Computed values

Al/Gd co-doped HfO2 (3.12/3.12 cat.%, antipolar o-phase, Pbca) with 1.56% of its O sites vacant for charge balance (no applied stress, one SQS realization with cell contents Hf30AlGdO63) was studied in DFT (r2SCAN) (remark: not checked against measurements), where its shortest edge of the pseudocubic cell equals 5.015 Å, its middle edge of the pseudocubic cell equals 5.075 Å and its longest edge of the pseudocubic cell equals 5.226 Å.

chlorine incorporated in place of oxygen in an amorphous oxide of In, Ga and Zn in the atomic ratio 1:1:2 (oxygen position formerly bound to zinc at 1.93, 2.01 and 2.11 Å and indium at 2.08 Å, Fermi level at the bottom of the conduction band, relative to half a molecule each of Cl2 and O2) was studied in HSE06 (relaxed in HSE06) (remark: a learned potential made the glass; not checked against measurements; one site in one model), where its formation energy (charge +1) equals 1.33 eV.

The V_Ti–B complex in titanium aluminide (space group P4/mmm) (4 Ti and 8 Al around the boron atom) was studied in DFT (r2SCAN) (remark: run without spin, though r2SCAN would give the crystal moments), where its Bader charge of B equals -1.30 e and its Bader volume of B equals 16.0 Å³.

Within PBEsol ΔSCF on r2SCAN+rVV10 geometries, a C atom (in C6H6N; bonded to H and 2 C; one of 5 alike) of the adsorbed product of the step OH* + aniline → NHPh* + H2O on ZnO(0001) (wurtzite, hydroxylated, 5.6 bridging OH/nm²) (at a coverage of 0.92/nm²) (remark: the slab has an unscreened polarization field; the slab's own field lowers the top's lines by roughly 0.2 eV against the substrate's; the product may have lower forms) is found to have a core-level C 1s binding energy (from the vacuum level of the adsorbate-free surface, calibrated to one measured line) of 287.52 eV.

Within ωB97M-V/SMD//B3LYP-D4, the aqueous Ge–H oxidation reaction between CH3C(O)OOH and the GeH(GeH3)(OH)-H cluster model of Ge (3 extra explicit waters, c(etchant) = 1 mol/L, oxidation in one step) (remark: this method missed its lab check) is found to have an electronic energy of the reactant complex relative to the separated reactants of -36.4 kJ/mol and an electronic energy of the product complex relative to the separated reactants of -429.3 kJ/mol.

Al(C2H5)3Cl* → Al(C2H5)2Cl* + C2H5* on Al/Ir-terminated IrAl(110) was studied in harmonic transition-state theory on r2SCAN+rVV10//rev-vdW-DF2 (remark: the same calculation in rev-vdW-DF2 missed its lab check on barriers; a bond is so stretched that an adsorbate may be little more than its pieces; the barrier may be far too high, as the path may not begin at the reactant's lowest pose; the path may not begin at the reactant's pose; no saddle was found on the path), where its log10 of the forward rate constant in s⁻¹ (200 °C) equals 8.7, its log10 of the forward rate constant in s⁻¹ (300 °C) equals 9.6 and its log10 of the forward rate constant in s⁻¹ (400 °C) equals 10.3.

Within harmonic transition-state theory on RPBE//rev-vdW-DF2, the elementary step SiH4* + F* → SiH3* + HF* on W(110) (remark: probably too high; only an estimate, as no saddle converged) is found to have a log10 of the forward rate constant in s⁻¹ (200 °C, per site at unit coverages) of 2.2, a log10 of the forward rate constant in s⁻¹ (300 °C, per site at unit coverages) of 4.4 and a log10 of the forward rate constant in s⁻¹ (400 °C, per site at unit coverages) of 6.0.

Within hybrid DFT (HSE06), O-vacancy defect near the interface of an amorphous Al2O3 film on amorphous In3GaZn2O8 (z = 0.4 Å into a-Al2O3 (z = 0 at interface 2), bonding neighbors: 2 Al, 2 Zn) (remark: one site in one model; a metastable level; this method missed its lab check) is found to have a transition level above valence band of amorphous In3GaZn2O8 (+1/0) of 2.22 eV, a transition level below conduction band of amorphous In3GaZn2O8 (+1/0) of 0.04 eV, a transition level above valence band of amorphous Al2O3 (+1/0) of 2.72 eV and a transition level below conduction band of amorphous Al2O3 (+1/0) of 2.72 eV.

An O atom (bonded to 2 In and 2 Zn at 1.95 to 2.27 Å) in amorphous In-Ga-Zn oxide (In:Ga:Zn = 5:1:6) (defect-free, quenched sample 1) was studied in HSE06 on r2SCAN geometries (remark: such values missed their lab check; a learned potential made the glass), where its quadrupole coupling C_Q of ¹⁷O equals 1.16 MHz.

3-atom Pt nucleus on a Mo(110) substrate (most stable structure located, not reacted with the substrate) was studied in RPBE (remark: the same calculation in r2SCAN+rVV10 missed its lab check), where its binding energy per atom against isolated adatoms (positive if bound) equals 0.03 eV, its energy to detach one atom as an isolated adatom equals 0.11 eV, its energy per atom relative to the bulk metal equals -0.89 eV and its binding energy per atom against free atoms (positive if bound) equals 5.72 eV.

Within transition-state theory on ωB97M-V//r2SCAN+rVV10, phenol adsorbed on amorphous Al2O3 with 7.2 OH per nm² (1.11 nm² cell) (remark: not checked against measurements; includes a surface proton's move; one patch of a glass that a learned potential made; the slab has a lower form) is found to have a Arrhenius activation energy of molecular desorption (250 °C) of 1.21 eV, a log10 of the rate constant of molecular desorption in s⁻¹ (150 °C) of 3.6, a log10 of the rate constant of molecular desorption in s⁻¹ (250 °C) of 6.4, a log10 of the rate constant of molecular desorption in s⁻¹ (350 °C) of 8.3 and a log10 of the rate constant of molecular desorption in s⁻¹ (450 °C) of 9.6.

Within ωB97M-V/C-PCM//B3LYP-D4, the solution-phase reaction HCl + Si(OH)2(GeH3)2 → SiCl(OH)2(GeH3) + GeH4 (solvent: water) (un-ionized molecules at 1 M in pure water, without explicit solvation) (remark: checked against only a few measurements) is found to have a Gibbs energy of reaction at 25 °C of -102.8 kJ/mol.